Computed values

formula	system	functional	remark	core-level Zn 2p binding-energy shift (relative to its element's mean in the defect-free film) [eV]
amorphous InGaZnO4	Zn atom (neighbours O at 1.88, 1.91, 1.98 and 2.22 Å; nearest metal Zn at 2.93 Å; 3.91 Å from the defect) at interstitial H (charge +1; as a hydroxyl; nearest metals Zn at 2.5 Å, Ga at 2.5 Å, In at 2.6 Å, Zn at 2.6 Å and In at 2.9 Å)	HSE06 ΔSCF on r²SCAN geometries	not checked against measurements; a learned potential made the glass; includes a lasting rearrangement of the glass; without the cell's charged background, about 0.2 eV higher per unit of positive charge	-0.05